DFT results

At the LDA level, V<sub>5</sub>Se<sub>2</sub> in I4/mmm (+4.5% shear deformation between [100] and [001]) shows a density of states within about 0.2 eV of the Fermi level of 0.945 states/eV per atom.

At the HSE06+D3(BJ) level, C<sub>12</sub>H<sub>16</sub>Cl<sub>2</sub>CuN<sub>4</sub>O<sub>8</sub> in P-1 shows a largest spin moment on one atom of 0.708 μB.

At the HSE06 level, Sc<sub>2</sub>SrS<sub>3</sub>O in Cmc2<sub>1</sub> ((001)-plane biaxial strain: +2.25%) shows a longest distance from Sr to its first shell of neighbours of 3.331 Å and a strain normal to the (001) plane of -1.227 %.

At the r²SCAN+rVV10 level, Mn<sub>2</sub>PbF<sub>6</sub> in P-31m (in the PbCo<sub>2</sub>F<sub>6</sub> lattice) (remark: doubtful) shows a hole mass (harmonic mean over directions) of 3.038 m_e.